Simulation summary

Crystal  Symmetry  System  Theory  Remark  Result
InAlO3  P63/mmc  -  GLLB-SC  -  calculated band-gap energy 4.66 eV
Pt4Ni2Ge3  Amm2  +0.5% uniaxial strain along [001]  DFT-PBEsol  doubtful  mean density of states in a window of roughly ±0.2 eV centred on EF 0.274 states/eV per atom
In2GaPAs2  Cm, monoclinic  +2% biaxial strain in the (001) plane, other dimensions held  DFT-PBEsol  -  elastic strain energy 8.638 meV/atom; average in-plane stress (σxx + σyy)/2 (tensile > 0) 2.617 GPa
WTiS3Se  P3m1  -  r²SCAN+D3(BJ)  -  heat of formation -1.10 eV atom⁻¹
Al4PAs3  Cm, monoclinic  Cm order with 46% unlike pairs  DFT (LDA)  -  energy per atom referenced to the Cm-ordered phase with 42% unlike pairs -0.508 meV/atom
YSc2Al2N5  R-3m, rhombohedral  -  DFT-PBE  -  directionally averaged hole effective mass (harmonic mean) 0.448 m_e
NbRu2Ir  Fm-3m, cubic  -  SevenNet-0 (machine-learned potential)  -  cell volume per atom 14.9 Å3/atom
RuNbN2  P3m1  -  DFT (LDA)  -  cell volume per atom 12.1 Å3/atom
alpha-LiFeO2-type lithium indium oxide  -  +2% uniaxial strain along [001]  DFT-r2SCAN  -  cell volume per atom 11.0 Å3/atom
Nb2VN3  P-6m2, hexagonal  -  DFT-PBEsol  -  mean density of states in a window of roughly ±0.2 eV centred on EF 0.149 states/eV per atom
HgCd2S2Se  P3m1, trigonal  -0.8% biaxial strain in the (0001) plane  Stillinger-Weber (force field)  -  elastic strain energy 1.265 meV/atom; average in-plane stress (σxx + σyy)/2 (tensile > 0) -0.997 GPa
MoSi4C5  P3m1  -  PET-OMAD-S (machine-learned potential)  -  Voigt–Reuss–Hill shear modulus 116.8 GPa; VRH Young's modulus 296.5 GPa; single-crystal elastic constant C11 399.1 GPa; single-crystal elastic constant C12 112.8 GPa; single-crystal elastic constant C13 106.9 GPa; single-crystal elastic constant C33 481.6 GPa